Computed values

Calculations on Cu2TiSe2Te (space group Imm2, no. 44) (+3% biaxial strain in the (001) plane, other dimensions held) with hybrid DFT (HSE06) yield a mean distance to the nearest neighbour of 2.466 Å, a shortest distance from Cu to its first shell of neighbours of 2.494 Å and a longest distance from Cu to its first shell of neighbours of 2.709 Å.